HfZrCN (P3m1), neutral V_N (next to 6 Zr), pure-element reservoirs, 32-atom supercell / HSE06 (remark: doubtful: it includes the strain energy of another functional's geometry) / E_f 2.69 eV
AgCuTl₂Cl₆ (I4/mmm), Ga_Tl, substitution level 1/8 / PET-OMAD-S (machine-learned potential) (remark: doubtful: the cell's symmetry or starting geometry may have kept it from a lower structure) / substitutional energy 0.96 eV
SmCsSe₂ (R3̄m) / HSE06 / calculated band gap 0.00 eV
InAlAsSb (P3m1), (11-20) surface, 10.8 Å film / WC / ionization potential (IP) 4.74 eV
scandium(III) telluride (C2/m), (010) face, thickness t = 12.2 Å / r2SCAN+SOC / conduction band minimum below the vacuum level 4.27 eV
Zr₃InCN (P3̄m1), neutral V_N, pure-element reservoirs, 36-atom supercell / PBEsol / E_f 3.69 eV
Pt₃TeS₅ (Cm), two-dimensional crystal, 1-layer-thick film / OFR2 (remark: doubtful) / conduction band minimum below the vacuum level 4.09 eV
MgHfTi₂C (P4/mmm), neutral V_Hf, 30 atoms per supercell / r2SCAN-L / density of states within about 0.4 eV of the Fermi energy 0.714 states/eV per atom
TiSn3S4Se4 (Pm), Sb substituting for Sn (site 3 of 3), 1 in 6 / LDA (remark: doubtful: it includes the strain energy of another functional's geometry) / substitutional energy 0.67 eV
MgPdGa (P6̄2m), (101̄0) face, thickness t = 14.9 Å / HSEsol / calculated band gap 0.00 eV
SnPt₃S₅Te₃ (P1), P_Te (site 3 of 3), substitution level 1/6 / optB88-vdW / density of states within about 0.4 eV of the Fermi energy 0.271 states/eV per atom
FeRh₂Sn (I4/mmm), (100) face, thickness t = 4.1 Å / HSE06 / work function Φ 4.33 eV
Ti₄AlSnC₂ (P6̄m2), (112̄0) face, thickness t = 6.2 Å / HSE06 (remark: doubtful: it includes the strain energy of another functional's geometry) / surface energy γ 2.42 J/m2
CdSnBiSb (I212121) / PET-MAD-S 1.6 (machine-learned potential) / aggregate shear-wave velocity VS 1.625 km s⁻¹ / ΘD (elastic) 163.2 K
CaPt₄Ge₂ (P4₂/mnm), (001) face, thickness t = 7.9 Å / r2SCAN+SOC / work function Φ 4.48 eV
GeSi5 (P21/m), (010) surface, 7.7 Å film, hydrogen-capped / HSE06 / calculated band gap 1.82 eV
Y₆NiIn₂ (P6̄2m), Zr_Y (14-fold site), substitution level 1/18 / rev-vdW-DF2 / density of states within about 0.4 eV of the Fermi energy 1.309 states/eV per atom
LaRuZn (P6̄2m), (101̄0) face, thickness t = 6.0 Å / MS-B86bl / work function Φ 2.61 eV
Fe₂Pt₃Ni₃ (Pmmm), neutral Hᵢ, pure-element reservoirs, 32-atom supercell / SevenNet-0 (machine-learned potential) / E_f 0.31 eV
HfIrRhNi (Pmmm) / r2SCAN+rVV10 / density of states within about 0.4 eV of the Fermi energy 0.790 states/eV per atom
Mg2NiO3 (P-3m1), (11-20) surface, 4.5 Å film / r2SCAN+rVV10 / largest atomic spin magnetic moment 1.252 μB
Ti₂Nb₂CN₃ (C2/m), (010) face, thickness t = 6.1 Å / HSEsol / density of states within about 0.2 eV of the Fermi energy 0.295 states/eV per atom
SrPdIn₄ (Cmcm) / PBEsol / density of states within about 0.4 eV of the Fermi energy 0.384 states/eV per atom / arithmetic mean of the Voigt and Reuss shear moduli 27.15 GPa / Hill Young's modulus EH 70.49 GPa / Poisson's ratio (Voigt–Reuss–Hill average) 0.298 / longitudinal sound velocity vl (polycrystalline) 3.537 km s⁻¹ / aggregate shear-wave velocity VS 1.897 km s⁻¹
KLiPdCl₆ (P312) / r²SCAN (remark: doubtful) / electron effective mass 5.87 mₑ